Simulation summary

[r2SCAN+rVV10//rev-vdW-DF2] AlH(dmap) adsorbed on Al-terminated Ni2Al3(10-11), dmap: 1-dimethylamino-2-propoxide (remark: the same calculation in rev-vdW-DF2 missed its lab check): formation energy (against Al(s), CH4(g), H2O(g), NH3(g) and H2(g)) = 2.11 eV
[optB88-vdW//rev-vdW-DF2] CH3N surface species on a NiAl(100) slab with aluminum termination (remark: the same calculation in rev-vdW-DF2 missed its lab check): formation energy (against CH4(g), NH3(g) and H2(g)) = -0.21 eV
[DFT (r2SCAN)] vacant O site near the junction of Al2O3 with the (001) surface of Si, 5.3 Å into the amorphous Al2O3 from interface 2, the lower (001) face of Si against Al2O3, at a site bonded to 3 Al, Fermi level at the VBM of Si, against O2 molecules (remark: one site in one model; not checked against measurements): formation energy (charge +1) = 6.63 eV, formation energy (charge 0) = 6.72 eV
[optB88-vdW//rev-vdW-DF2] CH2CHCH adsorbed on the Si-terminated NiSi2(111) surface pre-covered by 7.8 O nm⁻², surface cell area 1.15 nm² (remark: the same calculation in rev-vdW-DF2 missed its lab check on clean surfaces; the surface itself rearranges; the layer rearranges into a lower form than its reference; the layer has a lower arrangement that the search missed; the search may have missed a lower arrangement of the layer; may include a further rebuilding of the surface): formation energy (against CH4(g) and H2(g)) = 3.63 eV, change in adsorption energy from the clean surface (positive if weaker) = 0.99 eV
[hybrid DFT (HSE06)] O-site F in amorphous In-Zn mixed oxide ([In]:[Zn] = 1:2), 4-site mean, cations around the defect anion: 1 In and 2 Zn, EC − EF = 0, ref. ½F2 and ½O2 (remark: a learned potential made the glass; not checked against measurements; some sites trap no further electrons): formation energy (charge +1) = -1.52 eV
[rev-vdW-DF2] SiH2CH3 on Si-terminated tetragonal MoSi2(112) with 2.4 (CH3)3CN nm⁻² preadsorbed, surface cell area 1.65 nm² (remark: this method missed its lab check on clean surfaces): formation energy (against CH4(g), SiH4(g) and H2(g)) = -0.07 eV
[r2SCAN+rVV10//rev-vdW-DF2] SiCl/Rh(100) (remark: the same calculation in rev-vdW-DF2 missed its lab check): formation energy (against SiH4(g), HCl(g) and H2(g)) = -3.85 eV
[optB88-vdW//rev-vdW-DF2] TaI2 adsorbed on the Al-terminated Al3Ta(110) surface pre-covered by 9.3 C nm⁻², surface cell area 1.4 nm² (remark: the same calculation in rev-vdW-DF2 missed its lab check on clean surfaces; the surface itself rearranges; the layer rearranges into a lower form than its reference; a pose with a barely broken bond is lower; an adsorbed state may be short-lived; the layer has a lower arrangement that the search missed; the search may have missed a lower arrangement of the layer; may include a further rebuilding of the surface): formation energy (against Ta(s), HI(g) and H2(g)) = -4.33 eV
[DD-PBE0] O_i in a-In-Ga-Zn-O (In:Ga:Zn = 2:3:1), where, in charge state 0, a peroxide bond joins an O bound to Ga (2.09 Å) and In (2.26, 2.42 Å) with an O bound to In (2.18, 2.28 Å), EF at the conduction band bottom, referenced to half the energy of O2 (remark: a learned potential made the glass; not checked against measurements, and a related check on crystals missed; a single hole may be bound too weakly; one site in one model; includes a lasting rearrangement of the glass; a lower form of another sort isn't counted): formation energy (charge -1) = -0.29 eV
[hybrid DFT (HSE06)] In vacancy near the interface of pseudomorphic In0.5Ga0.5As on InP(001), 6.7 Å into the InP from interface 1, at a site bonded to 4 P, Fermi level at the VBM of In0.5Ga0.5As, against tetragonal In (remark: one site in one model; the defect moves or rebonds away from this site; a hybrid's energy for a metal is a doubtful reference; not checked against measurements): formation energy (charge +3) = 3.32 eV, formation energy (charge +2) = 3.54 eV, formation energy (charge +1) = 3.05 eV, formation energy (charge 0) = 3.89 eV
[DD-PBE0] H_i in a-Al-Sn-Zn-O (Al:Sn:Zn = 1:2:4), mean over sites, EF = E_CBM, vs. ½H2 (remark: a learned potential made the glass; not checked against measurements; some of its traps are shallow in r2SCAN, and may ionise in a larger cell): formation energy (charge -1) = -0.44 eV
[r2SCAN+rVV10//rev-vdW-DF2] N atom on the mixed Al/Co-terminated CoAl(110) surface bearing 5.5 Al(CH3)/nm², surface cell area 0.91 nm² (remark: the same calculation in rev-vdW-DF2 missed its lab check on clean surfaces; the slab's lower magnetic state isn't used): formation energy (against NH3(g) and H2(g)) = 0.39 eV, change in adsorption energy from the clean surface (positive if weaker) = 0.37 eV
[RPBE//rev-vdW-DF2] SiH2Cl adsorbed on the Si-terminated NbSi2(10-12) surface pre-covered by 16.3 F nm⁻², surface cell area 1.53 nm² (remark: the same calculation in rev-vdW-DF2 missed its lab check on clean surfaces; the surface itself rearranges; the layer rearranges into a higher form than its reference, and a lower one may exist; the layer has a lower arrangement that the search missed; may include a further rebuilding of the surface): formation energy (against SiH4(g), HCl(g) and H2(g)) = 0.69 eV, change in adsorption energy from the clean surface (positive if weaker) = 1.72 eV
[RPBE//rev-vdW-DF2] CH3CHI adsorbed on Ru(0001) precovered with 1.9 chd per nm², 1.59 nm² cell, chd: 1,3-cyclohexadiene (remark: the same calculation in rev-vdW-DF2 missed its lab check on clean surfaces; an adsorbed state may be short-lived): formation energy (against CH4(g), HI(g) and H2(g)) = 3.61 eV
[DFT (r2SCAN)] interstitial O near the interface of amorphous SiO2 on amorphous InGaZnO4, 1.2 Å into the amorphous InGaZnO4 from interface 1, bonded to 1 In + 1 O at charge +2, bonded to 2 Ga + 1 In at charge -2, Fermi level at the VBM of amorphous InGaZnO4, against O2 molecules (remark: one site in one model; not converged with the cell's size; not checked against measurements): formation energy (charge -2) = 3.15 eV
[hybrid DFT (HSE06)] V_O close to the interface of SiO2 with unstrained Si0.25Ge0.75(001), molecular O2 reference state, Fermi level at Ev of Si0.25Ge0.75, site bonded to 2 Si lying 5.4 Å into amorphous SiO2 from interface 1 (remark: one site in one model; not checked against measurements): formation energy (charge 0) = 5.65 eV
[DFT (r2SCAN)] O-site Cl in amorphous Ga-Zn mixed oxide ([Ga]:[Zn] = 5:1), at an O site with original Ga–O bond lengths of 1.79, 1.88 and 1.91 Å, EF at the CBM, referenced to ½Cl2 and ½O2 (remark: a learned potential made the glass; not checked against measurements; one site in one model; the ion has left its site, so it's more like an interstitial near a neutral vacancy): formation energy (charge -1) = 2.16 eV
[RPBE//rev-vdW-DF2] H* on Si-terminated TaSi2(10-12) with Br preadsorbed at a coverage of 7.9 nm⁻², surface cell area 1.53 nm² (remark: the same calculation in rev-vdW-DF2 missed its lab check on clean surfaces; the surface itself rearranges; the layer has a lower arrangement that the search missed; may include a further rebuilding of the surface): formation energy (against H2(g)) = -0.08 eV, change in adsorption energy from the clean surface (positive if weaker) = 0.14 eV
[DFT (r2SCAN)] vacant O site near the boundary between HfO2/SiO2 and a Si0.75Ge0.25(001) layer constrained to the in-plane Si lattice constant, 2.8 Å into the amorphous SiO2 from interface 1, the upper (001) face of Si0.75Ge0.25 against SiO2, at a site bonded to 2 Si, Fermi level at the VBM of Si0.75Ge0.25, against O2 molecules (remark: one site in one model; not checked against measurements): formation energy (charge 0) = 6.33 eV
[DFT (r2SCAN)] O at an interstitial site in amorphous In-Ga oxide (In:Ga = 2:1 at. ratio), at a site where it rests at charge 0 as a peroxide ion, with O bonded to Ga at 2.14 Å, In at 2.24 Å, In at 2.44 Å, and O bonded to Ga at 2.05 Å, In at 2.23 Å, In at 2.40 Å, In at 2.63 Å, Fermi level at the conduction band minimum, against ½O2 (remark: a learned potential made the glass; not checked against measurements, and a related check on crystals missed; a single hole may be bound too weakly; one site in one model; a lower form of another sort isn't counted): formation energy (charge -1) = 0.08 eV
[hybrid DFT (HSE06)] near-interface B interstitial in Si4O5N2/Si(001), 0.5 Å into the amorphous Si4O5N2 from interface 2, bonded to 1 O + 2 Si at charge +1, bonded to 1 N + 1 O + 1 Si at charge -1, Fermi level at the VBM of Si, against α-rhombohedral B (remark: one site in one model; its depth differs with its charge; not checked against measurements): formation energy (charge +1) = 1.33 eV
[DFT (r2SCAN)] interstitial-type H defect near the boundary of non-crystalline Y2O3 on non-crystalline SiO2, host a-Y2O3, depth from interface 1: 3.7 Å, bonded neighbors: 1 O at q = +1, 3 Y at q = -1, Fermi level: VBM of a-Y2O3, reservoir: H2 molecules (remark: one site in one model; includes a wider rearrangement of the stack; its depth differs with its charge; not checked against measurements): formation energy (charge -1) = 2.57 eV
[DFT (r2SCAN)] O vacancy near the SiO2 interface on the polar faces of 4H-SiC (model 3), 3.8 Å into the amorphous SiO2 from interface 1, the Si face, (0001), of 4H-SiC against SiO2, at a site bonded to 2 Si, Fermi level at the VBM of 4H-SiC, against O2 molecules (remark: one site in one model; includes a wider rearrangement of the stack; its rebonding leaves an atom further out short of a bond; not converged with the cell's size; not checked against measurements): formation energy (charge +2) = 4.29 eV
[RPBE//rev-vdW-DF2] Rh(CO) adsorbed on (110)-oriented, Al/Rh-terminated RhAl after prior adsorption of 5.9 Al(CH3) per nm², surface cell area 1.01 nm² (remark: the same calculation in rev-vdW-DF2 missed its lab check on clean surfaces): formation energy (against Rh(s), CH4(g), H2O(g) and H2(g)) = 0.27 eV, change in adsorption energy from the clean surface (positive if weaker) = -1.53 eV